GaBN2 in P3m1, No. 156 was studied in PBEsol, where its elastic constant C13 equals 108.3 GPa, its elastic constant C33 equals 688.4 GPa, its elastic constant C44 equals 127.3 GPa, its νH equals 0.263, its HV (empirical estimate) equals 20.90 GPa and its longitudinal wave speed cL in a polycrystal equals 9.038 km/s.